Simulation summary

| Compound | Case | Method | Remark | Average inclination of the tails to the substrate normal [degrees] |
|---|---|---|---|---|
| pristine Ta(110) | ordered monolayer of the carboxylic acid C13H23F3O2 (R-COOH → RCOO* + ½ H2, R = 12,12,12-trifluorododecyl), packing density 3.72 molecules/nm², 2 per supercell | rev-vdW-DF2 | this kind of calculation missed its lab check; such tilts were far too large; a carboxylate has bent over, and binds through its carbon too | 49 |
| rutile GeO2, clean (110) surface | ordered monolayer of the carboxylic acid C5H10O2 (R-COOH → RCOO* + H*, R = butyl, H* on a surface anion), packing density 3.74 molecules/nm², 2 per supercell | rev-vdW-DF2 | this kind of calculation missed its lab check; sensitive to the slab's thickness; such tilts were far too large | 56 |
| pristine (001) facet of monoclinic-phase HfO2 | ordered monolayer of the phosphonic acid C11H26NO3P (R-PO(OH)2 → RPO3H* + H*, R = 11-aminoundecyl, H* on a surface anion), packing density 2.53 molecules/nm², 2 per supercell | rev-vdW-DF2 | this kind of calculation missed its lab check; such tilts were far too large; protons moved, so the layer isn't quite the equation's product; includes a rearrangement of the surface | 62 |
| pristine Ag(111) | ordered monolayer of the carboxylic acid C13H10O2 (R-COOH → RCOO* + ½ H2, R = biphenyl-4-yl), packing density 3.97 molecules/nm², 2 per supercell | rev-vdW-DF2 | this kind of calculation missed its lab check; such tilts were far too large | 21 |